With r²SCAN, we obtain for Mn₃GeAs₂ in P6₃/mmc a largest site-resolved magnetic moment of 3.73 Bohr magnetons, a magnetisation μ0M of 1.18 T, an absolute spin polarisation at the Fermi level of 20 % and a FM stabilisation energy against the most favourable competing order of 12 meV per magnetic atom.
With r²SCAN+U, we obtain for KNaBaCu₄O₈ in Amm2 a Wulff shape flatness of 1.59, a proportion of the equilibrium particle surface occupied by the dominant facet type of 84 %, a Wulff-averaged surface energy of 0.44 J/m² and a ΔEf (5 nm particle) of -1.187 eV/atom.
Calculations on LiH2AsO4 in C2 with r²SCAN+D4 yield an E_f of -1.46 eV/atom.
With r²SCAN+rVV10, we obtain for Ba₇Bi₃O₂ in I4/mmm an average volume per atom of 34.8 A^3/atom.
Calculations on RbAuCl₄ in C2/c with the study of doping limits (r²SCAN+rVV10, against HSE06's band edges) yield an n-type doping limit below the conduction band minimum of -0.25 eV.
With r²SCAN, we obtain for Cs2Zn2ZrSe4S in C2/m a rigidity modulus of 17 GPa and a Young modulus of 42 GPa.
Calculations on the point defect Hᵢ in BeTe in P6₃mc with the study of a defect (r²SCAN+rVV10, against HSE06's band edges) yield a defect formation energy for a midgap Fermi level, minimized over the allowed atomic chemical potentials of 1.69 eV.
With HSE06+D3, we obtain for Cs₂LiGaAs₂ in Ibam a calculated bandgap energy of 1.71 eV.